Calculated properties

tetragonal bismuth copper oxyselenide (BiCuOSe) (P4/nmm) (on the r2SCAN structure) was studied in LC-ωPBE, where its computed smallest valence-to-conduction band separation at the same k-point equals 5.41 eV.
Within HSE06, monoclinic gallium sesquisulfide (Cc) is found to have an E_f of -0.79 eV/atom. In the lab, Ga2S3 (Cc) shows a formation enthalpy of -122.8 kcal/mol (298 K).